Computed values

P-4m2 GaAlAs₂ with 3.4×10²⁰ Cd atoms/cm³ occupying 3.12% of the Al positions, ordered alloy, periodic array of neutral dopants, at the undoped r2SCAN lattice, no spin-orbit coupling
functional: DFT-r2SCAN
remark: not checked against measurements
CBM-referenced Gamma-valley energy of the dopant-free host: 0.074 eV
change in Γ-valley energy upon doping, measured from the conduction band edge: -0.006 eV
separation above the conduction band edge of the valley at 0.94 of the way from Γ to M, undoped host: 0.304 eV
change upon doping in the energy offset from the CBM of the conduction valley at fractional position 0.94 on the path from Γ to M: 0.011 eV

reactant complex of the gas-phase ligand exchange CuCl + Si(CH3)3(N(CH3)2) → Cu(N(CH3)2) + SiCl(CH3)3, singlet
functional: r²SCAN-D4//ωB97X-D3(BJ)
remark: not checked against measurements
H − H(separated reactants) at 298 K: -195.4 kJ/mol

β-Si₃N₄(0001) covered with NH₂ (6.0 nm⁻²) and NH (6.0 nm⁻²), band of the bend of NH bonded to two Si (mixed with the antisymmetric Si-N stretch of NH bonded to two Si; the 2nd highest in wavenumber of 3 such; one mode per cell) at the reacting site after the step N-H* + B2H6 → N-B2H5* + H2, 1.5 nm² cell
functional: rev-vdW-DF2
remark: such values missed their lab check in r2SCAN+rVV10; the product may have lower forms
harmonic vibrational wavenumber ν̃: 1117 cm-1

pristine Mo(110) slab, band of the wag of CH2 bonded to C and three Mo (one mode per cell) at the reacting site after the step ZnEt2 → ZnEt* + Et*, 1.1 nm² cell
functional: DFT-PBEsol
remark: such values missed their lab check in r2SCAN+rVV10; the product may have lower forms
harmonic vibrational wavenumber ν̃: 1132 cm-1

reaction of H₃PO₄ with Si(OSiH₃)F₂–OSiH₃ (model compound for SiO₂) that cleaves the Si–O linkage in aqueous solution, 3 further explicit waters, etchant at 1 mol/L, associative path
functional: PBE0-D3(BJ)/SMD//B3LYP-D4
remark: this method missed its lab check
relative free energy ΔG of the adduct IM1 at 25 °C (separated reactants taken as zero): 27.5 kJ/mol
free energy of the hydrogen-transfer transition state TS2 with respect to the isolated reactants at 25 °C: 47.4 kJ/mol
ΔG(IM2) relative to isolated reactants (adduct, T = 25 °C): 49.8 kJ/mol
Gibbs energy ΔG at 25 °C of the third intermediate (an adduct) referenced to infinitely separated reactants: 54.8 kJ/mol

HfAl₂O₅ with an amorphous structure, one H2 molecule, at one cell's lowest site, centred 2.39 Å from the nearest atom of the undisturbed glass, closest contact H to O 2.16 Å
functional: rev-vdW-DF2 on r²SCAN+rVV10 geometries
remark: not checked against measurements; a learned potential made the glass; for the intact gas, which may also react with the glass
insertion energy (from the gas phase, negative when bound): 0.21 eV

gaseous SrH, name: strontium monohydride
functional: binary-encounter-Bethe (BEB) theory on G0W0 levels//ωB97X-D3(BJ)
remark: not checked against measurements
total electron ionization cross section at 50 eV: 7.03 Å²
total electron ionization cross section at 70 eV: 6.16 Å²
total electron ionization cross section at 100 eV: 5.13 Å²
total electron ionization cross section at 200 eV: 3.31 Å²
total electron ionization cross section at 500 eV: 1.67 Å²
total electron ionization cross section at 1000 eV: 0.949 Å²

monoclinic HfO₂, Al_Hf–V_O, on the O site with 4 Hf neighbours at a mean 2.20 Å, net spin 0 μB at charge -1 and 1 μB at charge -2
functional: HISS
remark: the pair isn't bound at some charges; such barriers missed their lab check, and real ones can be far lower
classical barrier for electron capture at charge state -1 (configuration-coordinate diagram): 0.12 eV

amorphous indium gallium zinc oxide with an atomic ratio of In:Ga:Zn = 5:1:3, Zn atom (bonded to 4 O; 2.27 Å from the defect) at an O vacancy holding two H (charge +2; as one H on metal and a hydroxyl; the missing O was bonded to 2 In, 1 Ga and 1 Zn; nearest metals In at 2.2 Å, Zn at 2.2 Å, In at 2.3 Å, Ga at 2.3 Å and In at 3.4 Å)
functional: HSE06 on r²SCAN geometries
remark: such values missed their lab check; a learned potential made the glass
C_Q(⁶⁷Zn): -23.0 MHz

CH₃CCHCCH₂(a) → CH₃CCHCCH(a) + H(a) on the Al-terminated (100) face of NiAl
functional: harmonic transition-state theory on r²SCAN+rVV10//rev-vdW-DF2
remark: the same calculation in rev-vdW-DF2 missed its lab check on barriers
log₁₀ of the forward rate constant kf (s⁻¹) at 200 °C: 3.4
log₁₀ of the forward rate constant kf (s⁻¹) at 300 °C: 5.2
log₁₀ of the forward rate constant kf (s⁻¹) at 400 °C: 6.5
log10 kb (s⁻¹ per site, unit coverages) at 300 °C: 4.8

Al [Fm-3m], Li on Al's site
functional: PBEsol on r²SCAN geometries
remark: not checked against measurements
Li defect formation energy (reference: elemental bulk Li): -0.35 eV

AlN(10-10), with one OH on each top Al and one H on each top N, W atom (bonded to 6 F, and to O of the surface) of intact adsorbed WF6, coverage 1.08 per nm²
functional: PBEsol ΔSCF on r²SCAN+rVV10 geometries
remark: not checked against measurements; the surface is metastable, as it has a lower form; partly dissociated, with a bond stretched by over 18%; at best metastable, as a reacted form is lower; a bond of the surface opens; less sure, as electrons probably drifted into a level that the hole pulls down; less sure for a transition metal in a compound
ΔBE(W 4f7/2) vs. gas-phase WF₆ (reference W bonded to 6 F): -3.48 eV

monoclinic ZrO2 [P21/c], C on O's site next to Ge on Zr's site, charge -2, at a 4-fold site of O, C1 symmetry, atom: the defect's C, with 1 Ge, 3 Zr and 2 O as neighbours
functional: HSE06 at r²SCAN's lattice
highest single-atom vibrational wavenumber with all other atoms frozen: 769 cm-1

reaction of H₃PO₄ with Ge(OH)₃–OGe(OH)₃ (model compound for GeO₂) that cleaves the Ge–O linkage in aqueous solution, no further explicit waters, etchant at 1 mol/L, associative path
functional: ωB97M-V/C-PCM//B3LYP-D4
remark: this method missed its lab check
reactant-complex free energy at 25 °C, referenced to the free reactants: -6.7 kJ/mol
Gibbs free energy of the first transition state (Ge-O bond formation and H transfer) relative to the separated reactants at 25 °C: 16.7 kJ/mol
ΔG of the adduct intermediate with respect to the separate reactants at 25 °C: 19.1 kJ/mol
Gibbs free energy change ΔG on going from the separated reactants to the second TS (Ge–O scission) at 25 °C: 20.8 kJ/mol
free energy of the product complex with respect to the isolated reactants at 25 °C: 21.6 kJ/mol

Si₃H₈* dissociating into SiH₃SiH₂SiH₂* and H* on Ru/Si-terminated RuSi (CsCl type) (110) precovered with 6.2 CO per square nanometre, 0.97 nm² cell
functional: rev-vdW-DF2
remark: this method missed its lab check on clean surfaces' barriers
transition-state energy relative to the separately adsorbed products: 0.97 eV
transition-state energy relative to the gas-phase reactant: -0.60 eV
ΔΔE_TS (covered − clean, each vs. gas phase): 2.52 eV

amorphous gallium zinc oxide with an atomic Ga:Zn ratio of 1:2, O atom (neighbours Ga at 1.77 Å (which has 3 O), Zn at 1.98 Å (4 O), Zn at 2.04 Å (4 O); 3.35 Å from the defect) at an O vacancy (charge +2; the missing O was bonded to 1 Ga and 2 Zn; nearest metals Zn at 1.7 Å, Ga at 2.6 Å, Zn at 3.1 Å, Zn at 3.2 Å and Ga at 3.3 Å)
functional: DFT-r2SCAN
remark: not checked against measurements; a learned potential made the glass; without the cell's charged background, about 0.2 eV higher per unit of positive charge; with the core hole its sign may differ
ΔEB(O 1s, initial state) with respect to the pristine-film O average: 0.53 eV
ΔEB(O 1s, initial state) with respect to the same site in the defect-free cell: 0.67 eV

4H-SiC [P63mc], Cl on C's site next to Sc on Si's site, in its lowest form at each charge
functional: DFT-r2SCAN
remark: not checked against measurements
(2+/+) charge transition level above the VBM: 1.70 eV
pressure coefficient of ε(+2/+1) − EV: 7 meV/GPa
pressure coefficient of EC − ε(+2/+1): -5 meV/GPa

amorphous indium gallium zinc oxide with an atomic ratio of In:Ga:Zn = 1:4:1, O atom (bonded to 1 In, 1 Ga and 1 Zn; 2.94 Å from the defect) at interstitial H (charge -1; as H on metal; nearest metals Zn at 1.7 Å, In at 1.8 Å, Ga at 2.8 Å, Ga at 2.9 Å and Ga at 3.4 Å)
functional: LAK on r²SCAN geometries
remark: such values missed their lab check; a learned potential made the glass; usually not the lowest form at this charge
oxygen-17 quadrupolar coupling C_Q: 5.50 MHz

isolated Si adatom on Zn(0001)
functional: RPBE
remark: not checked against measurements
adsorption energy referenced to the isolated gas-phase atom (negative if bound): -2.793 eV

Hf1 O4 Zr1 [Pc, No. 7], Al_Zr–W_Hf, polar orthorhombic phase, Hf and Zr in alternate (001) planes, charge -3, spin 1, about C1 symmetry, nucleus: Zr with 7 O at 2.04 to 2.29 Å, 3.44 Å from the atom with the most spin
functional: DD-PBE0 on HSE06 geometries
remark: hardly checked against measurements for such a metal; the isotropic part is numerically unsure by about 3 MHz; the isotropic part lacks core polarization
isotropic ⁹¹Zr HFCC: -7.43 MHz

Fe_6/ML-MoTe₂ (ML = monolayer), lowest form found, unreacted with the surface
functional: HSE06+D3(BJ)//r²SCAN+rVV10
remark: the same calculation in r2SCAN+rVV10 missed its lab check; an atom lies within the surface; includes the cost of raising sunken adatoms to the surface; a larger cell may hold a lower, longer shape; the flat form isn't level
energy gain per atom on clustering of isolated adatoms (positive if clustering is favorable): -0.62 eV

diamond-cubic Ge [Fd3̄m, No. 227], Al_Ge–In_Ge, net spin 0 μB at charge 0 and 1 μB at charge -1
functional: DFT-HSE06
remark: the pair isn't bound at some charges; the carrier changes its orbital on the way; from an extrapolated curve; such barriers missed their lab check, and real ones can be far lower
classical barrier for electron capture at charge state 0 (configuration-coordinate diagram): 0.27 eV
height of the crossing point above the initial-state minimum in the configuration coordinate diagram, hole capture at q = -1: 0.00 eV

hydroxylated beta-Ga₂O₃ (010) surface with 5.8 terminal and 5.8 bridging OH groups per square nanometre, reaction O-ZnCl* + H2O → O-Zn(OH)* + HCl (co-reactant's ligand exchange; following O-H* + ZnCl2 → O-ZnCl* + HCl; the grafted Zn is bonded to one O and two OH of the surface), 1.37 nm² cell
functional: HSE06-D3(BJ)//r²SCAN+rVV10
remark: r2SCAN+rVV10 missed its lab check on barriers; the barrier may be largely the molecule's release from another site; the reference surface relaxed to a lower form
Ea from the adsorbed state: 1.57 eV
transition-state energy relative to the separated reactants: 0.81 eV
reverse activation energy from the adsorbed products: -0.01 eV
overall activation energy, largest rise from any state to a later one, with desorption included: 1.84 eV

SiHCl₃ on fluorinated rutile SnO₂(110) (4.7 terminal F and 4.7 bridging F per nm²), coverage 0.78 per nm², intact
functional: r²SCAN+rVV10
remark: at best metastable, as a reacted form is lower in r2SCAN+rVV10
min. nonbonded d(Cl···F), Cl in adsorbate, F in surface: 3.02 Å
largest Δd(Si-Cl) on adsorption: 0.011 Å
largest Δd(Si-H) on adsorption: 0.000 Å